## WMoS3Se, two-dimensional (2D) nanosheet
DFT-PBEsol results
remark: doubtful
electron affinity: 4.09 eV

## CuIrS2 (C2/m, #12), (001) surface plane, 12.2 Å thin film
optB86b-vdW results
electron affinity: 4.83 eV

## La2ZnPtO6 (R-3, #148), (11-20) surface plane, 8.5 Å thin film
DFT-HSE06 results
electron affinity: 4.22 eV

## K2HgCl4 (C2/m, #12), (001) surface plane, 6.9 Å thin film
SCAN+rVV10 results
electron affinity: 2.79 eV

## HfZrS3Se (C2/m, #12), two-dimensional (2D) nanosheet, 2-layer-thick film
MGGAC results
electron affinity: 5.34 eV

## VOF2 (Imm2), sheet, 2 layers
r2SCAN+D3(BJ) results
electron affinity: 6.12 eV

## Gd2Ge2O7 (C2/m, #12), (110) surface plane, 5.5 Å thin film
HSEsol results
electron affinity: 2.60 eV

## orthorhombic CaZrO3 (Pnma), (001) surface, 8.3 Å film
r2SCAN+rVV10 results
electron affinity: 1.92 eV

## scheelite-type BaWO4 (I41/a), (001) surface, 12.5 Å film
DFT (LDA) results
electron affinity: 2.77 eV

## Mg2Cd3Se2Te3 (Cm, #8), (010) surface plane, 8.9 Å thin film
DFT-r2SCAN results
electron affinity: 3.57 eV

## Pb2SeO4F2 (C2/c), (001) surface, 8.3 Å film
DFT (LDA) results
electron affinity: 3.21 eV

## HgS (Pmn2_1, #31), (100) surface plane, 15.3 Å thin film
DFT-r2SCAN results
electron affinity: 4.55 eV

## InCu3O2 (Cmce, #64), (110) surface plane, 11.4 Å thin film
GAM results
electron affinity: 3.83 eV

## NaAlSe2 (I-42d), (110) surface, 7.0 Å film
DFT-r2SCAN results
electron affinity: 2.49 eV

## In3Al2N4As (R3m, #160), (11-20) surface plane, 3.5 Å thin film
r2SCAN+SOC results
electron affinity: 3.82 eV

## In4Se3S (Pm, #6), two-dimensional (2D) nanosheet, number of layers: 1
DFT (LDA) results
remark: doubtful
electron affinity: 4.65 eV

## SrAl2As2 (P6_3/mmc, #194), (11-20) surface plane, 8.0 Å thin film
DFT (LDA) results
electron affinity: 3.45 eV

## GaAl4N5 (Immm, #71), (001) surface plane, 14.4 Å thin film
DFT-HSE06 results
electron affinity: 2.91 eV

## Ag2ZnSiO4 (I-4, #82), (100) surface plane, 7.4 Å thin film
DFT-PBEsol results
electron affinity: 5.62 eV

## Sr2CdO3 (Immm, #71), (100) surface plane, 10.6 Å thin film
OFR2 results
electron affinity: 2.68 eV

## In3GaSe3S, neutral S-on-In antisite (next to 1 Ga and 3 Se) in a sheet, 32-atom cell
r2SCAN+D3(BJ)-ATM results
remark: doubtful
electron affinity: 5.44 eV

## HfZrSnS6 (R3, #146), two-dimensional (2D) nanosheet, number of layers: 1
r2SCAN+D3(BJ)+SOC results
electron affinity: 5.84 eV

## Hf3TiS4Se4, two-dimensional (2D) nanosheet
r2SCAN+rVV10 results
electron affinity: 5.48 eV

## InAl4As3Sb2 (Cm, #8), (010) surface plane, 6.3 Å thin film
DFT-HSE06 results
electron affinity: 4.74 eV